Simulation summary

formula; system; method; remark; result
bare Cu(111); "bis(ethylcyclopentadienyl)ruthenium adsorbed on a full inhibitor layer of 1,3-diisopropylimidazol-2-ylidene (bound by IiPr → IiPr*; 1.3 per nm²), 1.48 nm² cell"; transition-state theory on optB88-vdW//r²SCAN+rVV10; "not checked against measurements; with estimated vibrations"; "Arrhenius activation energy of molecular desorption (250 °C) 0.87 eV; log10 of the rate constant of molecular desorption in s⁻¹ (150 °C) 7.8; log10 of the rate constant of molecular desorption in s⁻¹ (250 °C) 9.8; log10 of the rate constant of molecular desorption in s⁻¹ (350 °C) 11.2"
non-crystalline SiO₂ with 4.1 surface OH groups per square nanometer; "MoCl5 adsorbed on a full inhibitor layer of phenol (bound by phenol + OH* → C6H5O* + H2O; 4.1 per nm²), 1.45 nm² surface unit cell"; HSE06-D3(BJ)//r²SCAN+rVV10; "not checked against measurements; one patch of a glass that a learned potential made; the slab has a lower form"; molecular adsorption energy (negative if bound) -0.78 eV
pristine TiN(100); "reaction InMe3 → InMe2* + Me* (InMe3 = trimethylindium) at a full inhibitor layer of aniline (bound by aniline → C6H6N* + ½ H2; 4.5 per nm²), less one molecule per cell,, 1.78 nm² surface unit cell"; r²SCAN+rVV10; its electronic state is in doubt; "reacting In-C distance at the transition state 2.43 Å; reacting In-Ti distance at the transition state 3.00 Å; reacting C-Ti distance at the transition state 2.34 Å"
(0001)-oriented Ru with a (2×2) superstructure of hcp-bound O (one O per four surface Ru atoms); "reaction HfCl4 → HfCl3* + Cl* at a full inhibitor layer of (dimethylamino)trimethylsilane (bound by SiMe3(NMe2) → SiC3H9* + C2H6N*; 1.1 per nm²), less one molecule per cell,, surface cell area 1.76 nm², p = 10 Pa"; transition-state theory on r²SCAN+rVV10; "not checked against measurements; the product can fall back, so it assumes a further step that takes 1 s; with estimated vibrations"; "log10 of the net rate per site in s⁻¹, ignoring competing reactions (150 °C) -3.7; log10 of the net rate per site in s⁻¹, ignoring competing reactions (250 °C) -3.0; log10 of the net rate per site in s⁻¹, ignoring competing reactions (350 °C) -2.4"